wurtzite Zn$_{0.67}$Mg$_{0.33}$O:Y with 8.33% cation-site substitution and 4.17% of cation sites vacant for charge compensation, stress-free, one quasi-random Zn26Mg16Y4O48 cell, uniform polarization reversal through the layered hexagonal structure by HSE06 on r2SCAN+rVV10 geometries (remark: includes an atom's hop to another site) => theoretical energy gap (at the transition state) 3.16 eV
cubic Cu (copper) in Fm-3m, complex of an interstitial B atom and a substitutional Cl_Cu defect, 108-site supercell by DFT (r2SCAN) => B–Cl distance in the lowest-energy configuration found 3.39 Å
Ru (0001), bare, reaction MoO2Cl2 → MoO2Cl* + Cl* at a full inhibitor layer of pyridine (bound by pyridine → pyridine*; 2.5 per nm²), less one molecule per cell,, 1.57 nm² cell, gas at 10 Pa by transition-state theory on rev-vdW-DF2//r2SCAN+rVV10 (remark: not checked against measurements; an upper limit; with estimated vibrations) => log10 of the reaction probability per surface collision at 400 °C 0.0
SiCl on the (111) surface of rhodium precovered with 7.9 CO species per nm², 1.01 nm² cell by rev-vdW-DF2 (remark: this method missed its lab check on clean surfaces) => formation energy referenced to gas-phase SiH$_4$, HCl and H$_2$ -2.41 eV, shift in adsorption energy vs. the clean surface (positive if weaker) 0.46 eV
hydroxylated monoclinic HfO2(-111), with 2.3 terminal OH and 2.3 bridging OH per nm², O atom (bonded to S, and to Hf of the surface; one of 2 alike) of intact adsorbed MeSO3H, coverage 0.76 per nm² by HSE06 ΔSCF on r2SCAN+rVV10 geometries (remark: not checked against measurements; at best metastable, as a reacted form is lower) => shift in oxygen 1s binding energy from that of oxygen bonded to sulfur in methanesulfonic acid vapor 0.07 eV
orthorhombic AlCu$_3$ in Pmmn, 0.2 at.% excess Cu, with the a axis shorter than b by r2SCAN + dilute-defect thermodynamics (remark: this method missed its lab check on diffusion in compounds; a lower path may exist) => Arrhenius activation energy of D$_b$ for the Al antisite-vacancy pair at 300 °C, including defect formation and migration 2.62 eV, Q$_{2V}$,eff (∥ b, 300 °C), E$_f$,2V + E$_m$,2V 3.18 eV
cubic Si (elemental silicon) in Fd-3m, interstitial molybdenum atom at a pure-edge Lomer dislocation, Burgers vector 1/2⟨110⟩, line along ⟨110⟩, glide plane (001), core structure: 5/7 ring, one defect per 15.4 Å of line by HSE06 on r2SCAN geometries (remark: the same calculation in r2SCAN missed its lab check; the crystal between the cell's cores is strongly sheared) => E$_b$ to the dislocation (E$_b$ > 0 attractive), E$_F$ − E$_{VBM}$ = 0.23 eV 0.71 eV, E$_b$ to the dislocation (E$_b$ > 0 attractive), E$_F$ − E$_{VBM}$ = 0.93 eV 0.79 eV
amorphous In-Ga mixed oxide with a molar In-to-Ga ratio of 1:1, O atom (bonded to 1 In and 2 Ga; 3.12 Å from the defect) at an O vacancy holding one H (charge -1; as H on metal; the missing O was bonded to 3 In and 1 Ga; nearest metals In at 2.0 Å, Ga at 2.1 Å, In at 2.2 Å, In at 2.4 Å and Ga at 3.2 Å) by LAK on r2SCAN geometries (remark: such values missed their lab check; a learned potential made the glass; it may ionize in a larger cell; metals trap two of the electrons, and in HSE06 such forms are almost never as stable as charge +1) => ¹⁷O quadrupolar coupling constant C_Q 4.78 MHz
Ca-V co-doped wurtzite AlN with 33.3% Ca and 16.7% V on the cation sites, stress-free, one quasi-random Al24Ca16V8N48 cell, single domain by r2SCAN+rVV10 (remark: not checked against measurements) => elastic stiffness constant C$_{11}$ 163 GPa, elastic stiffness constant C$_{12}$ 65 GPa, elastic stiffness constant C$_{13}$ 86 GPa, elastic stiffness constant C$_{33}$ 190 GPa, elastic stiffness constant C$_{44}$ 37 GPa
H-covered 4H-SiC(0001) with bilayer steps, apart from the reacting sites, reaction BH2* → BH* + H* (decomposition of an adsorbed fragment; the group's H moves to a surface C atom that is two bonds from its site) at two neighbouring atoms of a step's edge (C-BH2 and bare C), 2.62 nm² cell by ωB97M-V//r2SCAN+rVV10 with a CCSD(T) cluster correction (remark: r2SCAN+rVV10 missed its lab check on barriers; other bonds change too) => activation energy of the reverse reaction 1.76 eV
gaseous GaCl(NEt2)⁺, cation of: chloro(diethylamido)gallium by ωB97M-V//ωB97X-D3(BJ) (remark: the ion is at best metastable) => ground-state 2S + 1 value 1
F in place of one Nb atom 4.6 Å below the Nb(110) surface, F relaxes off the site by r2SCAN+rVV10 on rescaled rev-vdW-DF2 geometries (remark: the same calculation in rev-vdW-DF2 missed its lab check on pure metals) => substitution energy of F for Nb (F referenced to gas-phase HF minus ½ H$_2$, Nb to solid Nb) 1.61 eV
the asymmetric 54.0° grain boundary (-2 -11 8)/(-4 -1 2) (Σ63) in fcc Ir by r2SCAN + Landauer transport (remark: this method missed its lab check; a lower structure may exist) => RA product 0.629 fΩ m², average reflection probability R 56.0 %, Landauer conductance per unit area 0.8911 ×10¹⁵ S/m²
gas-phase reaction AlH2(MeCp) → AlH3 + cyclo[C(CH2)CHCHCHCH] by optB88-vdW//PBE0-D3(BJ) (remark: the same calculation in ωB97M-V missed its lab check) => ΔH$_r$(T = 298 K) 178.2 kJ mol⁻¹
splitting of chemisorbed CH$_2$C(CH)CH$_2$ into adsorbed CH$_2$C(C)CH$_2$ and a hydrogen adatom on Si-terminated MoSi$_2$(112) with the tetragonal structure by harmonic transition-state theory on optB88-vdW//rev-vdW-DF2 (remark: the same calculation in rev-vdW-DF2 missed its lab check on barriers) => log10(k$_f$/s⁻¹) at 200 °C 2.0, log10(k$_f$/s⁻¹) at 300 °C 4.2, log10(k$_f$/s⁻¹) at 400 °C 5.6, log10 of the site-normalized backward rate constant in s⁻¹ at unit coverages, 300 °C 1.3
triclinic Ge$_4$SSe$_3$ in P-1, As substitutional on Se, an ordered alloy, on the 2i site with 3 Ge neighbours at a mean 2.57 Å by r2SCAN+rVV10 => Q$_{Bader}$(As), q = 0 -0.55 e, Q$_{Bader}$(As), q = -1 -0.62 e
clean TiN(100), reaction [C8H10N]* + Ru(EtCp)2 → EtCp* + [C8H10N]Ru(EtCp)* (Ru(EtCp)2 = bis(ethylcyclopentadienyl)ruthenium) at a full inhibitor layer of N,N-dimethylaniline (bound by PhNMe2 → C8H10N* + ½ H2; 2.2 per nm²), 1.78 nm² cell, gas at 10 Pa by transition-state theory on rev-vdW-DF2//r2SCAN+rVV10 (remark: not checked against measurements; from a constrained structure, not a true saddle; its electronic state is in doubt; with estimated vibrations) => log10[k(250 °C)/s⁻¹] for the adsorbed precursor state reacting -52.7
alpha-quartz silicon(IV) oxide, Fe substitutional on Si, net spin 3 μB at charge +1 and 4 μB at charge 0 by DD-r2SCAN => (0/+) thermodynamic transition level above the valence band edge 2.25 eV, (0/+) thermodynamic transition level below the conduction band edge 8.33 eV
a-InGaZnO$_4$, O atom (bonded to 1 Ga and 2 Zn; 2.72 Å from the defect) at an O vacancy (charge 0; the missing O was bonded to 1 In, 1 Ga and 2 Zn; nearest metals Ga at 1.7 Å, Zn at 1.8 Å, Zn at 2.3 Å, In at 2.4 Å and Zn at 3.2 Å) by DFT (r2SCAN) (remark: such values missed their lab check; a learned potential made the glass) => ¹⁷O quadrupolar coupling constant C_Q -4.83 MHz, quadrupole asymmetry parameter η 0.84
Mo((CH3)3CN)(N(CH3)2)2 adsorbed on Mo(110) by r2SCAN+rVV10//rev-vdW-DF2 (remark: the same calculation in rev-vdW-DF2 missed its lab check) => formation energy (reference phases: Mo(s), CH$_4$(g), NH$_3$(g), H$_2$(g)) 4.04 eV
elementary step CH$_3$CH(CH$_2$)NC(CH$_3$)NCH(CH$_3$)CH$_3$* + * → CH$_3$CH(CH$_3$)NC(CH$_3$)NC(CH$_2$)CH$_3$* + H* on θ-CuAl$_2$(001) with Al termination by optB88-vdW//rev-vdW-DF2 (remark: the same calculation in rev-vdW-DF2 missed its lab check) => activation barrier relative to the adsorbed reactant 1.01 eV
gas-phase reaction MoCp2 + SiH3OH → MoH(OSiH3)Cp2, second reactant: a molecular model of a lone silanol, in its smallest model; surface modeled: silica by transition-state theory with Eckart tunneling on PW6B95-D3(BJ)//ωB97X-D3(BJ) (remark: not checked against measurements; needs a change of spin, so may be far slower) => log10 of the singlet-channel high-pressure limiting rate coefficient in cm³ molecule⁻¹ s⁻¹ at 100 °C -19.1, log10 of the singlet-channel high-pressure limiting rate coefficient in cm³ molecule⁻¹ s⁻¹ at 200 °C -18.4, log10 of the singlet-channel high-pressure limiting rate coefficient in cm³ molecule⁻¹ s⁻¹ at 300 °C -17.9, log10 of the singlet-channel high-pressure limiting rate coefficient in cm³ molecule⁻¹ s⁻¹ at 400 °C -17.5
the aqueous oxidation of the Si-Sn bond of Si(OH)3-SnH3 (a cluster model of SiGeSn) by H2O2, 3 further explicit waters, etchant at 1 mol/L, multistep oxidation by r2SCAN-D4/SMD//B3LYP-D4 (remark: this method missed its lab check; the vibrations don't confirm a saddle) => G(TS1) − G(separated reactants) for Si–O formation at 25 °C 54.3 kJ mol⁻¹
one H2 molecule on free-standing pristine monolayer h-BN, in its physisorption well by r2SCAN+rVV10 => distance d$_{CM}$ along the surface normal from the sheet's mid-plane to the centre of mass 3.03 Å, acute angle between the molecule's axis and the sheet's normal 89 degrees, Bader charge of the molecule 0.00 e, nearest H–B distance (H in the molecule, B in the sheet) 3.26 Å, nearest H–N distance (H in the molecule, N in the sheet) 3.18 Å, H-H bond length in the molecule 0.742 Å
bare bixbyite In2O3(111), reaction InCl3(TMEDA)* + 3 H* (on O) → In vacancy holding 3 H + InCl3(TMEDA)(g) (TMEDA = tetramethylethylenediamine) at a top In atom (originally bonded to 5 O), 1.78 nm² cell by RPBE//r2SCAN+rVV10 (remark: not checked against measurements; a state may be metastable; the last uptake includes an O atom's return to its site) => energy to desorb the etch product 0.60 eV
a-C:H with 36 at.% H (modeled as C$_{96}$H$_{54}$), one triplet O2 molecule, at one cell's lowest site, centred 2.33 Å from the nearest atom of the undisturbed glass, closest contact O to H 2.41 Å by r2SCAN+rVV10 (remark: not checked against measurements; the glass is a bond-switching model; the search can miss sites where the gas takes an electron or reacts) => solution energy (relative to the free gas, negative if bound) -0.28 eV, ΔZPE of dissolution 0.03 eV
amorphous indium gallium zinc oxide with an atomic ratio of In:Ga:Zn = 1:3:6, O atom (bonded to 1 In and 3 Zn; 3.08 Å from the defect) at an O vacancy holding one H (charge +1; as H on metal; the missing O was bonded to 1 Ga and 3 Zn; nearest metals Zn at 1.7 Å, Zn at 1.9 Å, Zn at 2.2 Å, Ga at 2.9 Å and Zn at 2.9 Å) by DFT (r2SCAN) (remark: not checked against measurements; a learned potential made the glass; without the cell's charged background, about 0.2 eV higher per unit of positive charge; with the core hole its sign may differ) => initial-state O 1s binding energy relative to the average for oxygen in the defect-free film -0.60 eV, O 1s binding energy shift in the initial-state approximation, relative to the same atom without the defect 0.07 eV
isolated Ag atom on suspended graphene with a 555-777 reconstructed double vacancy by r2SCAN+rVV10 (remark: not checked against measurements) => penetration barrier through the sheet from the landing site 5.89 eV
a-SiCN:H with 39 at.% H (modeled as Si$_{36}$N$_{22}$C$_{28}$H$_{54}$), reaction Si-H + H2O → Si-OH + H2 of one molecule with one Si-H bond, at one 1.49 Å bond picked for a low transition state, with the attacked Si bonded to 1 H, 2 N and 1 C, and the leaving H to 1 Si by r2SCAN on r2SCAN+rVV10 geometries (remark: not checked against measurements; the glass is a bond-switching model) => pre-reaction complex (PRC) formation energy from the free gas molecule and the empty glass host -0.27 eV
Si$_4$O$_5$N$_2$/Si(001), Si atom (bonded to 2 O at 1.64 to 1.65 Å and 2 Si at 2.37 to 2.41 Å; 2.9 Å from the defect's centre; 0.6 Å into the Si from the interface) at interstitial H (charge +1; 1.7 Å into the amorphous Si4O5N2 from the interface) in a stack by PBEsol ΔSCF on HSE06 geometries (remark: atoms' shifts narrowly missed their lab check; one small model of the interface; the frozen core made Si's shifts 12% too large in test molecules) => E$_B$(Si 2p, with defect) − E$_B$(Si 2p, same atom without defect) 0.48 eV, contribution of initial-state effects to the silicon 2p XPS shift compared with the same atom without the defect 0.55 eV, screening part of the defect-induced Si 2p core-level shift (same atom, with vs. without the defect) -0.07 eV
hexagonal Hf (hafnium metal) in P6$_3$/mmc by r2SCAN+rVV10 => atomization energy per atom 6.69 eV/atom [measured: Hf (hexagonal, P63/mmc): cohesive energy = 6.44 eV per atom]
OH* on Al-terminated RuAl(100) by RPBE//rev-vdW-DF2 (remark: the same calculation in rev-vdW-DF2 missed its lab check) => formation energy relative to H$_2$O(g) and H$_2$(g) -1.06 eV